Simulation summary

Within r2SCAN + T-matrix and Boltzmann transport, interstitial Ni in zinc-blende AlP (space group F-43m) (neutral, 1e20 defects/cm³) (remark: this method missed its lab check; rough, as an atom is too loosely held to be harmonic) is found to have a lattice thermal conductivity at 200 K of 89.9 W/(m K), a lattice thermal conductivity at 400 K of 48.9 W/(m K) and a lattice thermal conductivity at 600 K of 33.2 W/(m K).